Calculated properties

* wurtzite ZnS (space group P63mc): BEEF-vdW lattice parameter a 3.863 angstrom, cell length c 6.340 angstrom; vs expt.: a = 3.822, c = 6.26 Å (wurtzite, 300 K)
* CaC2-type GdC₂: DFT-PBEsol lattice parameter a 3.672 angstrom, cell length c 6.212 angstrom; vs expt.: a = 3.718, c = 6.275 Å (α, tetragonal CaC2 type)